Calculated properties

## TaV<sub>2</sub>Si<sub>6</sub> in C222, neutral vanadium monovacancy, 36-atom cell, from the pure elements
DFT-r2SCAN results
E<sub>f</sub>: 3.48 eV

## InCu<sub>3</sub>O<sub>2</sub> in Pccm, neutral Cu-on-In antisite, 24-atom cell, from the pure elements
MACE-MPA-0 (machine-learned potential) results
E<sub>f</sub>: 0.92 eV

## Ni<sub>3</sub>AuC in Pm-3m, neutral Ni-on-Au antisite, 35-atom cell, from the pure elements
MACE-MPA-0 (machine-learned potential) results
E<sub>f</sub>: 0.23 eV

## TaNb<sub>4</sub>VC<sub>3</sub> in P1, neutral C monovacancy (next to 4 Nb and 2 Ta), 36-atom cell, from the pure elements
r2SCAN+D3(BJ)-ATM results
E<sub>f</sub>: 3.10 eV

## Mo<sub>2</sub>Ru<sub>4</sub>CuAl in R-3m, neutral Mo monovacancy, 32-atom cell, from the pure elements
r2SCAN+SOC results
remark: doubtful: it includes the strain energy of another functional's geometry
E<sub>f</sub>: 3.28 eV

## V<sub>2</sub>Ru<sub>5</sub>Ir in Amm2, neutral Ir monovacancy, 32-atom cell, from the pure elements
DFT-r2SCAN results
E<sub>f</sub>: 2.92 eV

## SnSiGe2 in Amm2, neutral H interstitial, 32-atom cell, from the pure elements
DFT-r2SCAN results
E<sub>f</sub>: 1.39 eV

## TiIrSi in Pnma, neutral Ir-on-Si antisite, 24-atom cell, from the pure elements
DFT-r2SCAN results
E<sub>f</sub>: 2.21 eV

## ZrTiMoPd in F-43m, neutral Mo monovacancy, 32-atom cell, from the pure elements
PET-OMat-S (machine-learned potential) results
E<sub>f</sub>: 0.72 eV

## NaTlS<sub>3</sub> in Cm, neutral Na-on-Tl antisite, 30-atom cell, from the pure elements
PET-OMat-S (machine-learned potential) results
E<sub>f</sub>: -1.12 eV

## BaZrP<sub>2</sub> in R-3m, neutral Zr monovacancy, 28-atom cell, from the pure elements
TM results
remark: doubtful: it includes the strain energy of another functional's geometry
E<sub>f</sub>: 7.22 eV

## MnFe<sub>2</sub>Ni in P-6m2, neutral Fe-on-Ni antisite, 36-atom cell, from the pure elements
DFT-PBEsol results
remark: doubtful
E<sub>f</sub>: -0.15 eV

## Ga6P3AsSb2 in P3m1, neutral Sb vacancy (site 2 of 2), 36-atom cell, from the pure elements
DFT-PBEsol results
remark: doubtful
E<sub>f</sub>: 1.74 eV

## CoCuAl4 in P3m1, neutral Co vacancy, 24-atom cell, from the pure elements
DFT-r2SCAN results
E<sub>f</sub>: 1.45 eV

## TaW<sub>8</sub>Mo<sub>3</sub> in C2/m, neutral Ta-on-Mo antisite (next to 2 Mo and 6 W), 36-atom cell, from the pure elements
PET-OMat-S (machine-learned potential) results
E<sub>f</sub>: -0.38 eV

## Pt<sub>5</sub>AlSi in P4/mmm, neutral Si monovacancy, 28-atom cell, from the pure elements
DFT-PBEsol results
E<sub>f</sub>: 4.61 eV

## BaIrP in P2<sub>1</sub>3, neutral Ba monovacancy, 48-atom cell, from the pure elements
PET-OMat-S (machine-learned potential) results
E<sub>f</sub>: 2.52 eV

## ZrAuGe<sub>2</sub> in C2/m, neutral interstitial Au, 32-atom cell, from the pure elements
DFT-r2SCAN results
E<sub>f</sub>: 1.51 eV

## Hf2PtSe4Te2, neutral Te vacancy (next to 3 Hf) in a sheet, 27-atom cell, from the pure elements
DFT-r2SCAN results
remark: doubtful
E<sub>f</sub>: 1.99 eV

## Ga<sub>2</sub>AlAs<sub>2</sub>Sb in Pm, neutral Ga monovacancy (site 4 of 4), 24-atom cell, from the pure elements
PET-OMat-S (machine-learned potential) results
E<sub>f</sub>: 2.26 eV

## Ga<sub>6</sub>AlN<sub>7</sub> in Cm, neutral N monovacancy (site 5 of 7), 28-atom cell, from the pure elements
r2SCAN+D3(BJ) results
E<sub>f</sub>: 4.27 eV

## ZrRuAl in P31m, neutral Al monovacancy, 27-atom cell, from the pure elements
DFT-PBEsol results
E<sub>f</sub>: 2.86 eV

## CaLaSe2 in I41/amd, neutral Se vacancy, 32-atom cell, from the pure elements
DFT-HSE06 results
remark: doubtful: it includes the strain energy of another functional's geometry
E<sub>f</sub>: 4.86 eV

## VMoC in P3m1, neutral V vacancy, 27-atom cell, from the pure elements
PET-OMat-S (machine-learned potential) results
E<sub>f</sub>: 3.72 eV